DFT results

Q: What does HSE06 hybrid DFT give for RuCoPtAl in F-43m?
A: The theoretical band gap is 0.0 eV.

Task: estimate the DD-r2SCANH result for Sr3Al3Si2SbO14 in P321, no. 150.
Answer: theoretical band gap 7.8 eV

Q: What does r2SCAN+rVV10 give for Pt3Se4Te2 in Cm, no. 8?
A: The theoretical band gap is 0.0 eV.

Task: estimate the HSE06 hybrid DFT result for Rb2AgNbO4 in I-42m (on the lattice of Rb2KNbO4).
Answer: theoretical band gap 3.2 eV

Task: estimate the M06-SX result for SrCa2Cr3Ni3P6 in F222, no. 22 (pressure: 6 GPa).
Answer: theoretical band gap 0.0 eV

Q: What does HSE12s give for Mg3Cd2ZnTe6 in P-4m2, no. 115 (+1.5% strain applied along the [001] axis)?
A: The theoretical band gap is 2.4 eV.

Q: What does rMS-RPBEl give for W5Se8Te2 in P3m1, no. 156 (lattice parameters set to Pt5Se8Te2 values)?
A: The theoretical band gap is 0.0 eV.

Q: What does DFT (PBEsol) give for Rh3NiCu2 in P4mm, no. 99?
A: The theoretical band gap is 0.0 eV.

Q: What does HSE06 hybrid DFT give for Pt2Mo-type VNi2 (+3% [010]/[100] shear strain)?
A: The theoretical band gap is 0.0 eV.

Q: What does HSE06 hybrid DFT give for Co2AsO6 in P-31m, no. 162?
A: The theoretical band gap is 0.0 eV.

Q: What does r2SCAN+rVV10 give for a sheet of Mo2S2SeTe (+1.6% biaxial strain in its plane)?
A: The theoretical band gap is 1.3 eV.

Task: estimate the GW (G₀W₀@r2SCAN) result for RuO4 in C2/c, no. 15.
Answer: theoretical band gap 4.9 eV

Q: What does r2SCAN meta-GGA give for MgTaRuAu in F-43m, no. 216 (lattice parameters set to MgTaRuIr values)?
A: The theoretical band gap is 0.0 eV.

Task: estimate the DFT (PBEsol) result for MgAlInS2Te2 in C2, no. 5.
Answer: theoretical band gap 1.5 eV

Q: What does HSE06 hybrid DFT give for LuCoAl2 in Cmcm, no. 63?
A: The theoretical band gap is 0.0 eV.

Q: What does HSE06 hybrid DFT give for Hf2Nb2WC5 in R3m, no. 160?
A: The theoretical band gap is 0.0 eV.